Simulation summary

r²SCAN+rVV10 run on one K atom on free-standing single-layer 1H-MoS2 with a lone substitutional Nb on one Mo position, at the transition state for passing through finished: shortest K-Nb distance = 2.81 Å, deformation energy of the sheet = 7.65 eV